Pt2Ge5 in C2/c by r²SCAN => maximum ρλ over the transport axes 55.0 ×10⁻¹⁶ Ω m²